Simulation summary

GGA-PBEsol run on monoclinic GeSi2 (Cm) finished: a-axis length = 20.26 Å, cell parameter along the b axis = 3.902 Å, unit-cell edge length c = 6.757 Å
rVV10 run on CdSn5O6 (Pmm2), S substituting for O (site 1 of 4), 1 in 12 finished: electronic DOS in a window of about ±0.4 eV centered on the Fermi energy = 0.084 states/eV per atom
r²SCAN run on half-Heusler ScAuSn (F-43m), (110) surface, 11.3 Å film finished: WF = 4.21 eV
GGA-PBEsol run on orthorhombic Ti4Si3Ge (Fmmm), neutral missing Si atom (next to 2 Ge, 2 Si and 8 Ti), 32-atom cell, chemical potentials of the pure elements finished: formation enthalpy = 2.17 eV
vdW-DF-cx run on trigonal CrMoCN(11-20) surface (P3m1), 7.0 Å thick film (remark: doubtful) finished: electronic DOS in a window of about ±0.2 eV centered on the Fermi energy = 0.546 states/eV per atom
GGA-PBEsol run on Sr2ZrTiO6 (P4/m) finished: polycrystalline transverse sound velocity = 4.389 km/s, Debye temperature from elastic constants = 619.3 K
r²SCAN run on monoclinic Hf6C5(110) surface (C2/m), 4.7 Å thick film (remark: doubtful: it includes the strain energy of another functional's geometry) finished: surface energy γ = 3.01 J m-2
DFT-LDA run on MoWSe4, sheet finished: electron affinity (EA) = 3.92 eV